Computed values

Crystal & Case & Functional & Remark & Energy relative to the preferred form with site symmetry 3m [eV] & Mean nearest-neighbor distance of Ta [Å] & Shortest nearest-neighbor distance of Ta [Å] & Longest nearest-neighbor distance of Ta [Å] & Displacement of Ta from the lattice site [Å] \\
\hline
ZnO (P63mc) with Ta on 1.39% of the Zn sites (5.9×10²⁰ cm⁻³) & periodic array of neutral dopants, at the undoped r2SCAN lattice, a competing form, site symmetry m & r2SCAN & not checked against measurements & 0.19 & 1.875 & 1.870 & 1.877 & 0.11 \\